1. MgV4O20P4 in P1, no. 1: HSE computed lowest direct bandgap 2.02 eV
2. GaInHgCl4 in C2/m, no. 12: r²SCAN+rVV10 computed lowest direct bandgap 2.65 eV, computed energy gap including spin-orbit interaction 2.58 eV
3. RaSb2F12 in C2: HSE computed lowest direct bandgap 7.47 eV, computed energy gap including spin-orbit interaction 7.46 eV, computed lowest direct energy gap with spin–orbit effects 7.46 eV
4. Pt2PdCs2S4 in Fmmm, no. 69: HSE computed lowest direct bandgap 2.00 eV, computed energy gap including spin-orbit interaction 1.94 eV, computed lowest direct energy gap with spin–orbit effects 1.94 eV